First-principles data

When V_Ge near the interface of a pseudomorphic Si0.5Ge0.5 epilayer on Si(001) (Si0.5Ge0.5 side of interface 1, d = 7.8 Å, NN = 2 Ge + 2 Si) is calculated with HSE (remark: one site in one model; this method missed its lab check), the isotropic Ge-73 hyperfine coupling of the atom with the most spin (charge state -1) is -193.1 MHz.

We ran HSE on a Si₂Ge≡Ge• centre near the SiO2/relaxed Si0.5Ge0.5(001) interface (z = 0.5 Å into Si0.5Ge0.5, with z = 0 at interface 2) (remark: one site in one model; this method missed its lab check) and found that its isotropic Ge-73 hyperfine coupling of the atom with the most spin (charge state 0) is -165.6 MHz.